Simulation summary

Within r²SCAN+rVV10, the band of the skeletal bend at CH bonded to two C (the lower in wavenumber of 2 such; one mode per cell) at the reacting site after the step O-H* + SiPh(OMe)3 → O-SiPh(OMe)2* + MeOH on α-cristobalite SiO2(101) with 4.9 single silanols per nm² (1.6 nm² cell) (remark: such values missed their lab check in r2SCAN+rVV10; the product may have lower forms) is found to have a harmonic wavenumber of 631 cm-1 and a harmonic wavenumber with D in place of H of 604 cm-1.
wz-GaN:Ca,Si with 8.33% Ca and 8.33% Si as percentages of all cation sites ((0001) film at +2% biaxial strain, one quasi-random Ga40Ca4Si4N48 cell) was studied in DFT (PBEsol) (remark: not checked against measurements), where its electromechanical coupling kt² equals 3.8 %.
Within rev-vdW-DF2, an ordered monolayer of the thiol C6H6S (R-SH → RS* + ½ H2, R = phenyl) on bare W(110) (3.54 molecules per nm², 1 per cell) (remark: this kind of calculation missed its lab check; such changes were mostly too negative) is found to have a change in work function on coating of -1.42 eV.
A Zn atom (bonded to 4 O; 2.39 Å from the defect) at interstitial H (charge +1; as a hydroxyl; nearest metals Ga at 2.3 Å, Zn at 2.4 Å, Zn at 2.7 Å, Zn at 2.7 Å and Ga at 3.2 Å) in amorphous In-Ga-Zn oxide (In:Ga:Zn = 1:3:2) was studied in DFT (r2SCAN) (remark: such values missed their lab check; a learned potential made the glass), where its quadrupole coupling C_Q of ⁶⁷Zn equals 21.2 MHz and its field-gradient asymmetry η equals 0.42.
tin substituting for a single silicon atom 0.6 Å beneath the nickel-terminated (100) surface of delta-Ni$_{2}$Si (axes b < a < c, Sn relaxes off the site) was studied in r²SCAN+rVV10 on rescaled rev-vdW-DF2 geometries (remark: the same calculation in rev-vdW-DF2 missed its lab check on pure metals), where its segregation energy (from the like site 3.5 Å deep, negative if this site is favored) equals -1.43 eV.
The reaction PCl3 → PCl2* + Cl* on 2×1-reconstructed Si(100) with both atoms of each dimer terminated by one H apiece (1.18 nm² cell) was studied in rev-vdW-DF2//r²SCAN+rVV10 (remark: r2SCAN+rVV10 missed its lab check on barriers), where its activation barrier (from the adsorbed state) equals 1.47 eV and its transition-state energy (relative to the separated reactants) equals 1.15 eV.
wurtzite Al$_{0.67}$Sc$_{0.33}$N alloyed with Ga at 16.7% of the cation sites (stress-free, one quasi-random Al24Sc16Ga8N48 cell, single domain) was studied in r²SCAN+rVV10, where its clamped-ion piezoelectric constant e33 equals -0.61 C/m², its internal-strain part of the piezoelectric constant e33 equals 2.94 C/m² and its clamped-ion elastic constant C33 equals 364 GPa.
decomposition of adsorbed CH2CNC to adsorbed CH2C and adsorbed CN on the Rh(111) surface was studied in rev-vdW-DF2, where its N-C distance in the transition state (breaking bond) equals 1.85 Å, its magnitude of the transition state's imaginary frequency (rigid slab) equals 472 cm-1, its net Bader charge on the adsorbate in the transition state equals -0.65 e and its zero-point correction to the forward barrier equals -0.06 eV.
An ordered monolayer of the alcohol C4H10O (R-OH → RO* + H*, R = butyl, H* on a surface anion) on clean monoclinic HfO$_{2}$($\bar{1}$11) (2.29 molecules per nm², 1 per cell) was studied in optB88-vdW on rev-vdW-DF2 geometries (remark: not checked against measurements), where its reaction energy per molecule (from the uncoated surface and the gas, negative if favourable) equals -2.07 eV.
The Cu-F complex (substitutional Cu and off-center substitutional F on two Al sites) in aluminum (space group No. 225) (108-site supercell, 3.28 Å apart, on lattice sites 3.99 Å apart, sharing 2 host neighbours, F beside 3 Al) was studied in DFT (r2SCAN), where its change in the relaxation volume on pairing equals 0.6 Å³, its largest displacement of a host atom equals 0.16 Å, its Bader charge of Cu equals -0.86 e, its shortest Cu-Al distance equals 2.73 Å, its displacement of Cu off the lattice site equals 0.06 Å and its Bader charge of F equals -1.05 e.
the nonpolar orthorhombic Pbcn polymorph of HfO$_{2}$ in which La occupies 3.12% and Al occupies 3.12% of the metal sites while vacancies on 1.56% of the O sites maintain electroneutrality (stress-free, one quasi-random Hf30LaAlO63 cell) was studied in HSE06 on r²SCAN+rVV10 geometries (remark: not checked against measurements), where its energy relative to the polar Pca21 phase equals 5.7 meV per formula unit.
Within HISS, H at an interstitial site in amorphous Ga-Zn oxide (Ga:Zn = 1:5 at. ratio) (150-atom sample no. 6, Fermi level at the conduction band minimum, against ½H2) (remark: a learned potential made the glass; not checked against measurements; includes a lasting rearrangement of the glass) is found to have a formation energy at the most stable site (charge -1, as a hydroxyl beside two trapped electrons) of 0.37 eV.